Computed values

Formula & Space group & Functional & Result \\
\hline
BaRh6Ge3Si & P-6m2 & r2SCAN & nearest neighbours (Rh–Si) 2.46 Å; nearest neighbours (Rh–Ge) 2.55 Å; nearest neighbours (Ba–Ge) 3.19 Å \\
MgMnSe2 & R-3m & r2SCAN & nearest neighbours (Mn–Se) 2.73 Å; nearest neighbours (Mg–Se) 2.74 Å \\